According to DFT (PBEsol), Sr2CaMoO6 (Fm-3m) has a polycrystalline shear modulus in the Voigt-Reuss-Hill approximation of 38.08 GPa, an E_VRH of 103.8 GPa, a single-crystal elastic constant C11 of 264.1 GPa, a single-crystal elastic constant C12 of 57.77 GPa and a single-crystal elastic constant C44 of 16.57 GPa. According to MACE-MPA-0 (machine-learned potential), B3P2Sb (Imm2) has a polycrystalline shear modulus in the Voigt-Reuss-Hill approximation of 62.65 GPa, an E_VRH of 163.5 GPa, a ν_VRH of 0.305, a H_V (empirical estimate) of 9.460 GPa, an isotropic aggregate V_P of 7.168 km/s and an isotropic aggregate V_S of 3.798 km/s. At the r2SCAN meta-GGA level, YPtBi (F-43m) shows a polycrystalline shear modulus in the Voigt-Reuss-Hill approximation of 45.94 GPa, an E_VRH of 119.0 GPa, a single-crystal elastic constant C11 of 157.6 GPa, a single-crystal elastic constant C12 of 66.20 GPa, a single-crystal elastic constant C44 of 46.11 GPa and a ν_VRH of 0.295. At the PET-MAD-S 1.6 (machine-learned potential) level, CdBeSSe (Pmm2) shows a polycrystalline shear modulus in the Voigt-Reuss-Hill approximation of 30.63 GPa, an E_VRH of 79.90 GPa, a ν_VRH of 0.304, an isotropic aggregate V_P of 4.840 km/s, an isotropic aggregate V_S of 2.568 km/s and a Debye temperature from elastic constants of 310.8 K. At the PET-OMAD-S (machine-learned potential) level, Al3PAs2 (P3m1) shows a polycrystalline shear modulus in the Voigt-Reuss-Hill approximation of 37.45 GPa, an E_VRH of 95.76 GPa, a single-crystal elastic constant C11 of 130.2 GPa, a single-crystal elastic constant C12 of 47.58 GPa, a single-crystal elastic constant C13 of 38.58 GPa and a single-crystal elastic constant C33 of 138.3 GPa. At the WC level, Cs2PdI6 (Fm-3m) (remark: doubtful) shows a polycrystalline shear modulus in the Voigt-Reuss-Hill approximation of 3.78 GPa, an E_VRH of 10.51 GPa, a single-crystal elastic constant C11 of 16.47 GPa, a single-crystal elastic constant C12 of 15.38 GPa, a single-crystal elastic constant C44 of 10.16 GPa and a ν_VRH of 0.389. At the PET-OMat-S (machine-learned potential) level, CrHf4NbN6 (P-3m1) shows a polycrystalline shear modulus in the Voigt-Reuss-Hill approximation of 131.3 GPa, an E_VRH of 335.8 GPa, a single-crystal elastic constant C11 of 428.1 GPa, a single-crystal elastic constant C12 of 152.8 GPa, a single-crystal elastic constant C13 of 192.4 GPa and a single-crystal elastic constant C33 of 351.6 GPa. At the MACE-MPA-0+D3(BJ) (machine-learned potential) level, ordered Ta0.25Nb0.75Sb (Fdd2) shows a polycrystalline shear modulus in the Voigt-Reuss-Hill approximation of 73.73 GPa, an E_VRH of 192.9 GPa, a highest zone-center phonon frequency of the computed cell of 251.0 cm-1 and a ΔE relative to the Pmm2 configuration of 4.248 meV/atom. At the MACE-MPA-0+D3(BJ) (machine-learned potential) level, CdZnPbO4 (Pmma) shows a polycrystalline shear modulus in the Voigt-Reuss-Hill approximation of 37.59 GPa, an E_VRH of 102.2 GPa, a ν_VRH of 0.360, an isotropic aggregate V_P of 4.720 km/s, an isotropic aggregate V_S of 2.207 km/s and a Debye temperature from elastic constants of 308.4 K. At the MACE-MPA-0 (machine-learned potential) level, CoPdSi2 (Pmn21) shows a polycrystalline shear modulus in the Voigt-Reuss-Hill approximation of 70.55 GPa and an E_VRH of 186.2 GPa. At the RPBE level, zinc-blende Si0.5Ge0.5 shows a polycrystalline shear modulus in the Voigt-Reuss-Hill approximation of 55.89 GPa, an E_VRH of 132.5 GPa, a single-crystal elastic constant C44 of 67.45 GPa, a ν_VRH of 0.186 and a H_V (empirical estimate) of 8.440 GPa. At the MACE-MPA-0 (machine-learned potential) level, lonsdaleite (C) (P63/mmc) shows a polycrystalline shear modulus in the Voigt-Reuss-Hill approximation of 427.4 GPa, an E_VRH of 953.2 GPa, a single-crystal elastic constant C11 of 1070 GPa, a single-crystal elastic constant C12 of 177.0 GPa, a single-crystal elastic constant C13 of 1.78 GPa and a single-crystal elastic constant C33 of 1216 GPa. When C (diamond, Fd-3m) is measured, the shear modulus is 530 GPa and the Young's modulus is 1200 GPa (298 K).